Computed values

DFT-PBEsol run on zinc-blende GaSb, gallium-site tungsten, charge state +1, 2 unpaired electrons (remark: the host's gap nearly or wholly closes in this functional) finished: k_stretch(W–Sb) for the 4 nearest Sb atoms = 8.9 eV/Å²